Calculated properties

Crystal & Space group & Functional & Electron effective mass [electron masses] \\
\hline
Cd$_8$ZnBeS$_4$Te$_6$ & Pm, No. 6 & GLLB-SC & 0.12 \\